First-principles data

Ga5AlN6 in P31m, trigonal, (0001) biaxial strain, ε = +0.75%; PET-OMat-S+D3(BJ) (machine-learned potential); volume 11 Å³ per atom
KAlZr2O6 in P4/mmm, tetragonal; LDA (remark: doubtful: the gap is so narrow that the bands may be crossed or inverted); theoretical band gap 0.0 eV
GePbCSn in P3m1, trigonal; MACE-MPA-0 (machine-learned potential) (remark: doubtful: it includes the strain energy of another functional's geometry); formation energy 0.7 eV per atom
aragonite (CaCO3); LDA; electron effective mass 1.01 electron masses
Zr2MnCoSe2 in R3m, rhombohedral; PBE; lattice constant a 4.160 Å; lattice constant c 20.20 Å; density 7.474 g/cm³; mean distance to the nearest neighbour 2.512 Å; shortest distance from Zr to its first shell of neighbours 2.479 Å; longest distance from Zr to its first shell of neighbours 2.910 Å
Cs4SnTeS3 in R3m, rhombohedral; HSEsol; theoretical band gap 2.7 eV
RuCoAl2 in Fm-3m; r2SCAN (remark: doubtful); density of states within about 0.2 eV of the Fermi level 0.384 states/eV per atom
InB4Sb5 in Cm; SCAN; density of states within about 0.2 eV of the Fermi level 0.126 states/eV per atom